Calculated properties

transition-state theory on rev-vdW-DF2//r2SCAN+rVV10 predicts that the reaction [C4H10O2Si]H* + HfCl4 → [C4H10O2Si]HfCl3* + HCl at a full inhibitor layer of butyltrihydroxysilane (bound by Si(nBu)(OH)3 + H* → SiC4H11O2* + H2O; 2.8 per nm²), less one molecule per cell, on non-crystalline SiO$_2$ with 4.1 surface OH groups per square nanometer (cell footprint 1.45 nm², gas pressure set to 10 Pa) (remark: not checked against measurements; one patch of a glass that a learned potential made; the slab has a lower form; with estimated vibrations) has a base-10 logarithm of the unimolecular rate constant from the adsorbed state in s⁻¹ at 250 °C of 7.1.
DFT-HSE06 gives Be replacing Ga in GaInZnO$_4$ (space group R3m) (ordered approximant, net defect charge -1 e) (remark: its small supercell probably lowers the symmetry) a 5th shortest Be–O interatomic distance of 3.07 Å and a k$_{stretch}$(Be–O) for the 5th nearest O of -1.0 eV/Å².